| compound | symmetry | theory | result |
|---|---|---|---|
| Ra$_3$Pd$_2$AgHg$_3$ | P$\bar{6}$2m | GGA-PBEsol | logarithmic mean energy of the phonons that couple 5.7 meV; London penetration depth without defects 68 nm; coherence length without defects 1803 nm; product of λ and the phonons' mean square energy 20 meV² |
| LiTc$_2$Rh$_3$ | P$\bar{6}$m2 | GGA-PBEsol | logarithmic mean energy of the phonons that couple 19.7 meV; London penetration depth without defects 40 nm; coherence length without defects 110 nm; spread of the superconducting gap over the Fermi surface 79 %; product of λ and the phonons' mean square energy 291 meV²; depairing current density without defects 57 MA/cm² |
| LiZnSi | F$\bar{4}$3m | GGA-PBEsol | logarithmic mean energy of the phonons that couple 18.7 meV; London penetration depth without defects 35 nm; coherence length without defects 808 nm; spread of the superconducting gap over the Fermi surface 18 %; product of λ and the phonons' mean square energy 324 meV² |
| Li2RhGe | F-43m | GGA-PBEsol | logarithmic mean energy of the phonons that couple 14.9 meV; London penetration depth without defects 35 nm; coherence length without defects 1043 nm; product of λ and the phonons' mean square energy 225 meV² |